clean Ru(0001), imidazole adsorbed, 1.01 nm² cell, gas at 10 Pa by transition-state theory on r2SCAN+rVV10 => log₁₀ of the equilibrium fractional surface coverage of the undissociated molecule at 250 °C, reactions excluded 0.0
non-crystalline SiO<sub>2</sub> with 4.1 surface OH groups per square nanometer, reaction O-H* + Mn(iPr-amd)2 → O-Mn(iPr-amd)* + HiPr-amd (Mn(iPr-amd)2 = bis(N,N'-diisopropylacetamidinato)manganese) at a full inhibitor layer of (dimethylamino)trimethylsilane (bound by SiMe3(NMe2) + H* → SiC3H9* + C2H7N; 2.8 per nm²), less one molecule per cell,, 1.45 nm² cell, gas at 10 Pa by transition-state theory on HSE06-D3(BJ)//r2SCAN+rVV10 (remark: not checked against measurements; crowded by its periodic images; one patch of a glass that a learned potential made; the slab has a lower form; with estimated vibrations) => log10 of the site-normalized net reaction rate in s⁻¹ at 150 °C, with competing channels neglected -3.0, log10 of the site-normalized net reaction rate in s⁻¹ at 250 °C, with competing channels neglected -3.5, log10 of the site-normalized net reaction rate in s⁻¹ at 350 °C, with competing channels neglected -3.9